With ωB97X-D3(BJ), we obtain for gaseous LuH3⁺ (doublet, rearranged, cation of: lutetium trihydride) a q_Hirshfeld(Lu) of 1.06 e, a least positive Hirshfeld charge at a single H center of -0.18 e, a most positive stockholder (Hirshfeld) charge of any H atom of 0.07 e, an unpaired spin population on lutetium from Hirshfeld analysis of 0.93, a lowest Hirshfeld atomic spin density among the H atoms of 0.02 and a highest Hirshfeld spin population among the hydrogen atoms of 0.04.
With ωB97X-D3(BJ), we obtain for gaseous Lu(OH)3⁺ (doublet, cation of: trihydroxolutetium) a q_Hirshfeld(Lu) of 1.23 e, a lowest Hirshfeld charge on a single hydroxo ligand of -0.21 e, a max q_Hirshfeld(OH ligand) of -0.01 e, an unpaired spin population on lutetium from Hirshfeld analysis of -0.01, a lowest integrated spin density on one hydroxyl ligand (Hirshfeld partitioning) of 0.00 and a highest sum of Hirshfeld atomic spin populations over one hydroxo ligand of 0.51.
With ωB97X-D3(BJ), we obtain for gaseous LuBr⁺ (doublet, cation of: lutetium monobromide) a q_Hirshfeld(Lu) of 1.09 e, a q_Hirshfeld(Br) of -0.09 e, an unpaired spin population on lutetium from Hirshfeld analysis of 0.96 and an unpaired spin population on bromine from Hirshfeld analysis of 0.04.
With ωB97X-D3(BJ), we obtain for gaseous LuBr (name: lutetium monobromide) a q_Hirshfeld(Lu) of 0.29 e and a q_Hirshfeld(Br) of -0.29 e.
Calculations on gaseous LuH3⁻ (doublet, anion of: lutetium trihydride) with ωB97X-D3(BJ) yield a q_Hirshfeld(Lu) of -0.09 e, a Hirshfeld charge on each H atom of -0.30 e, an unpaired spin population on lutetium from Hirshfeld analysis of 0.94 and an integrated spin density on each H atom (Hirshfeld partitioning) of 0.02.
With ωB97X-D3(BJ), we obtain for gaseous LuMe2 (name: dimethyllutetium) a q_Hirshfeld(Lu) of 0.61 e, a Hirshfeld fragment charge per coordinated methyl group of -0.31 e, an unpaired spin population on lutetium from Hirshfeld analysis of 0.90 and a Hirshfeld spin population of each methyl group bound to the central atom of 0.05.
Calculations on gaseous LuOCl⁺ (doublet, cation of: chlorooxolutetium) with ωB97X-D3(BJ) yield a q_Hirshfeld(Lu) of 1.37 e, a q_Hirshfeld(O) of -0.23 e, a q_Hirshfeld(Cl) of -0.14 e, an unpaired spin population on lutetium from Hirshfeld analysis of 0.05, an unpaired spin population on oxygen from Hirshfeld analysis of 0.92 and an unpaired spin population on chlorine from Hirshfeld analysis of 0.02.
Calculations on gaseous Lu(OH)3 (name: trihydroxolutetium) with ωB97X-D3(BJ) yield a q_Hirshfeld(Lu) of 0.95 e and a net Hirshfeld charge per coordinated OH group of -0.32 e.
With ωB97X-D3(BJ), we obtain for gaseous LuCl3⁺ (doublet, cation of: lutetium trichloride) a q_Hirshfeld(Lu) of 1.08 e, a least positive Hirshfeld charge at a single Cl center of -0.16 e, a most positive stockholder (Hirshfeld) charge of any Cl atom of 0.04 e, an unpaired spin population on lutetium from Hirshfeld analysis of 0.01, a lowest Hirshfeld atomic spin density among the Cl atoms of 0.00 and a highest Hirshfeld spin population among the chlorine atoms of 0.50.